Computed values

* HMe-amd adsorbed on Ni-terminated δ-Ni2Si(100) (axes b < a < c), HMe-amd: N,N'-dimethylacetamidine: rev-vdW-DF2 shortest bond from adsorbate N to surface Ni 1.97 Å, longest C-N bond length within the adsorbate 1.48 Å, C-C bond length within the adsorbate 1.50 Å
* NH(CH3)2 adsorbed on clean Ni(111), molecular adsorption, coverage 1.20 nm⁻²: r2SCAN+rVV10 shortest bond from adsorbate N to surface Ni 2.06 Å, largest change in C-N bond length on adsorption 0.022 Å